| Compound | System | Method | Remark | Excess energy over a mechanical mixture of 0.5 perovskite SrTiO3 and 0.5 perovskite CaZrO3 [meV per formula unit] |
|---|---|---|---|---|
| perovskite SrTiO3 with 4 Ca for Sr and 4 Zr for Ti in 8 formula units | one quasi-random cell, stress-free | HSE06 on r2SCAN+rVV10 geometries | not checked against measurements; the perovskite cell's tilts and polarity may come from its cation order | 144.4 |